| Formula | Symmetry | System | Method | Result |
|---|---|---|---|---|
| MgSn3 | Pm-3m | - | r²SCAN | interband imaginary permittivity ε″ at 3 eV 10; interband imaginary permittivity ε″ at 5 eV 1.7 |
| Al5Ti2Y | I4/mmm | - | r²SCAN | Drude plasma energy ħΩ_p 3.24 eV; rms band velocity at the Fermi level 4.06 ×10⁵ m/s; product of resistivity and mean free path 21.9 ×10⁻¹⁶ Ω m²; smallest principal plasma frequency 2.26 eV; ħω_p (max) 3.63 eV; ρλ along the most favorable axis 17.8 ×10⁻¹⁶ Ω m² |
| BiTi6Sb | Amm2 | Mössbauer hyperfine parameters of 121Sb | r²SCAN | Sb Mössbauer isomer shift with respect to InSb 2.75 mm/s; antimony nuclear quadrupole coupling e²Qq -1.51 mm/s; Sb-site V_zz 3.45 ×10²¹ V/m²; asymmetry parameter η of the Sb EFG tensor 0.30 |
| BiLa7Sb2N2 | I4/mmm | - | r2SCAN+rVV10 | interband imaginary permittivity ε″ at 0.5 eV 48; interband imaginary permittivity ε″ at 0.75 eV 34; interband imaginary permittivity ε″ at 1 eV 21; interband imaginary permittivity ε″ at 1.25 eV 13; interband imaginary permittivity ε″ at 1.5 eV 6.4; interband imaginary permittivity ε″ at 2 eV 4.6 |
| PbNi2Ho2 | Cmmm | - | r²SCAN | mean atomic volume 20 Å3/atom |
| Nb3O7F | Cm | - | r2SCAN+SOC | magnitude of the valence-band spin splitting 0.00 meV; conduction band spin-splitting energy 3 meV; linear spin-splitting coefficient of the conduction band 0.06 eV Å |
| EuCsS2 | P6_3/mmc | - | r2SCAN+rVV10 | magnetisation μ_0M 0.58 T; DOS spin polarization at E_F 100 % |
| SnPd2La2 | Immm | - | r²SCAN | magnitude of e²qQ/h at the Pd site 296 MHz; highest Pd NQR frequency 88.8 MHz; Sn-site V_zz -7.04 ×10²¹ V/m²; asymmetry parameter η of the Sn EFG tensor 0.76 |
| MnF2 | Pbcn | - | r2SCAN+U | Mn 3d PDOS per atom integrated over occupied states 5.1; DOS-weighted average of E − E_VBM over occupied Mn 3d states -1.68 eV; F 2p PDOS per atom integrated over occupied states 5.8; DOS-weighted average of E − E_VBM over occupied F 2p states -4.49 eV |
| CeKCsBr6 | P-31c | - | r2SCAN+rVV10 | distance between the nearest cerium and bromine atoms 2.79 Å; distance between the nearest potassium and bromine atoms 3.27 Å; distance between the nearest cesium and bromine atoms 3.55 Å |
| CrSrTlF6 | Imma | - | HSE | calculated minimum direct band gap 4.53 eV; calculated band gap with SOC 4.41 eV |
| C11H7Co2N3O7 | P-1 | - | r2SCAN+rVV10 | elastic tensor component C45 -4.9 GPa; elastic tensor component C46 -5.6 GPa; elastic tensor component C56 3.7 GPa |